Calculated properties

Calculations on an O atom (bonded to 4 In at 2.12 to 2.32 Å) in am-In₂O₃ (defect-free, melt-quenched sample 2) with r2SCAN with semicore states (remark: such values missed their lab check; a learned potential made the glass) yield a ¹⁷O C_Q of -1.49 MHz. Calculations on an O atom (bonded to 2 Ga and 1 Zn at 1.85 to 2.06 Å) in amorphous mixed oxide of indium, gallium and zinc in the atomic proportions 1:3:2 (defect-free, melt-quenched sample 4) with r2SCAN with semicore states (remark: such values missed their lab check; a learned potential made the glass) yield a ¹⁷O C_Q of -4.45 MHz. Calculations on an O atom (bonded to 1 In, 1 Ga and 1 Zn; 3.13 Å from the defect) at an O vacancy (charge +2; the missing O was bonded to 1 In and 2 Ga; nearest metals Ga at 2.2 Å, In at 2.5 Å, Ga at 2.7 Å, Ga at 3.2 Å and In at 3.7 Å) in amorphous InGaZnO₄ cooled from the melt at 3 K/ps with r²SCAN (remark: such values missed their lab check; a learned potential made the glass; includes a lasting rearrangement of the glass) yield a ¹⁷O C_Q of 6.18 MHz and a η_Q of 0.50. Calculations on an O atom (bonded to 1 In, 1 Ga and 1 Zn; 3.59 Å from the defect) at interstitial H (charge +1; as a hydroxyl; nearest metals In at 2.5 Å, In at 2.7 Å, In at 2.8 Å, Zn at 2.8 Å and In at 2.9 Å) in amorphous In-Ga-Zn oxide (In:Ga:Zn = 2:1:2) with r²SCAN (remark: such values missed their lab check; a learned potential made the glass; includes a lasting rearrangement of the glass) yield a ¹⁷O C_Q of 4.78 MHz and a η_Q of 0.43.